DFT results

r2SCAN predicts that a-Hf$_{0.54}$Si$_{0.24}$Sr$_{0.11}$Zr$_{0.11}$O$_{1.89}$ (remark: a learned potential made the glass) has a static relative permittivity ε$_r$ of 14.4.
r2SCAN predicts that a-Sn$_{0.52}$In$_{0.38}$Si$_{0.1}$O$_{1.81}$ (remark: a learned potential made the glass) has a static relative permittivity ε$_r$ of 13.7.
r2SCAN gives amorphous Y49Hf28Ta23 oxide (remark: a learned potential made the glass) a static relative permittivity ε$_r$ of 18.4.
r2SCAN predicts that a-Al$_{0.6}$Si$_{0.27}$Ca$_{0.13}$O$_{1.57}$ (remark: a learned potential made the glass) has a static relative permittivity ε$_r$ of 7.75.
r2SCAN gives amorphous Si45Se36Te19 (remark: a learned potential made the glass) a static relative permittivity ε$_r$ of 8.13.
r2SCAN predicts that amorphous Zr52Hf28Ti20 oxide (remark: a learned potential made the glass) has a static relative permittivity ε$_r$ of 22.6.
r2SCAN gives a-Ga$_{0.67}$Zn$_{0.19}$Zr$_{0.14}$O$_{1.475}$ (remark: a learned potential made the glass) a static relative permittivity ε$_r$ of 12.8.
r2SCAN gives a-In$_{0.3}$Mg$_{0.3}$Sn$_{0.24}$W$_{0.16}$O$_{1.71}$ (remark: a learned potential made the glass) a static relative permittivity ε$_r$ of 14.8.
r2SCAN gives a-Hf$_{0.64}$Al$_{0.18}$Zr$_{0.18}$O$_{1.91}$ (remark: a learned potential made the glass) a static relative permittivity ε$_r$ of 20.4.
r2SCAN gives a-HfSrAlSiO$_x$N$_y$ (Hf:Sr:Al:Si = 47:33:10:10, O:N = 70:30) (remark: a learned potential made the glass) a static relative permittivity ε$_r$ of 15.2.
r2SCAN gives a-Sb$_{13}$Si$_{21}$Te$_{66}$ (remark: a learned potential made the glass) a static relative permittivity ε$_r$ of 17.3.
r2SCAN predicts that a-AlHfLaO$_x$N$_y$ (Al:Hf:La = 57:22:21, O:N = 77:23) (remark: a learned potential made the glass) has a static relative permittivity ε$_r$ of 14.9.